When the gas-phase reaction SiEtCl3 → SiHCl3 + C2H4 is calculated with r²SCAN-D4//PBE0-D3(BJ) (remark: not checked against measurements), the reaction enthalpy ΔH_r at T = 298 K is 154.4 kJ mol⁻¹.
When an O atom (bonded to 3 In; 3.56 Å from the defect) at interstitial H (charge -1; as a hydroxyl; nearest metals In at 2.3 Å, Ga at 2.5 Å, In at 2.5 Å, Ga at 2.8 Å and Zn at 3.0 Å) in amorphous phase of InGaZnO4 (3 K/ps quench) is calculated with r2SCAN meta-GGA (remark: such values missed their lab check; a learned potential made the glass; metals trap two of the electrons, and in HSE06 such forms are almost never as stable as charge +1), the electric quadrupole coupling constant C_Q of the O-17 nucleus is 4.53 MHz and the quadrupolar asymmetry is 0.57.